Computed values

CdHg2Zn3S6 (space group Pmm2); Stillinger-Weber (force field); bulk modulus B_0 75 GPa
AgAl5 (space group Pmmm); DFT (PBEsol); bulk modulus B_0 88 GPa
Al8 Co1 Ti2 (space group P4/mmm); DFT (PBEsol); bulk modulus B_0 117 GPa
Li1 P1 Sr1 (space group Cmcm); DFT (PBEsol); bulk modulus B_0 48 GPa
In5PSb4 (space group I-4); PET-OMat-S+D3(BJ) (machine-learned potential); bulk modulus B_0 45 GPa
Mo2 O8 Pb1 Sr1 (space group I-4); PET-OMat-S (machine-learned potential); bulk modulus B_0 64 GPa
HfTa2Nb3C6 (space group P4mm); PET-MAD-S 1.6 (machine-learned potential); bulk modulus B_0 249 GPa
Au3 Bi1 K1 Na2 Sb1 (space group R3m); PET-OMat-S+D3(BJ) (machine-learned potential); bulk modulus B_0 32 GPa